With r2SCAN+rVV10, we obtain for ZrBr₂Cl₆ (C2/c) an energy of formation of -1.2 eV per atom.
Calculations on LaCm₂N₃ (C2/m) with r²SCAN yield an energy of formation of -1.5 eV per atom.
With r²SCAN, we obtain for CeIn₃S₆ (P2₁/m) an energy of formation of -1.2 eV per atom.
Calculations on C₈H₁₈Cl₄Si₂ (P1̄) with r2SCAN+rVV10 yield an energy of formation of -0.4 eV per atom.
Calculations on ordered K₀.₄Li₀.₆F (Amm2) with r²SCAN yield an energy of formation of -3.0 eV per atom.
Calculations on Sc₁₁Ni₄Cu₉ (Cmmm) with r²SCAN yield an energy of formation of -0.3 eV per atom.
With r2SCAN+rVV10, we obtain for Ba₄AsSe₂ (Cmcm) an energy of formation of -1.8 eV per atom.
With r²SCAN, we obtain for Pd₆Cu₂Si (P4₂/mnm) an energy of formation of -0.3 eV per atom.
Calculations on Ba3Al2(PO4)4 (P-1) with r²SCAN yield an energy of formation of -3.0 eV per atom.
Calculations on Hf2CuZn3 (Pmm2) with r²SCAN yield an energy of formation of -0.2 eV per atom.
Calculations on Ag₃SiTe₄ (I4̄2m) with r2SCAN+rVV10 yield an energy of formation of 0.0 eV per atom.
Calculations on Ca₂GaSn (P2₁/m) with r²SCAN yield an energy of formation of -0.7 eV per atom.
Calculations on ordered Rb₀.₂₅K₀.₇₅Cl (Pm3̄m) with r2SCAN+rVV10 yield an energy of formation of -2.3 eV per atom.
With r²SCAN, we obtain for YMg₆Hf (Cmmm) an energy of formation of 0.0 eV per atom.
Calculations on Pt2PdIn (I-4m2) with r²SCAN yield an energy of formation of -0.4 eV per atom.
Calculations on Ba₃Pu₂MoO₉ (P2/m) with r²SCAN yield an energy of formation of -3.1 eV per atom.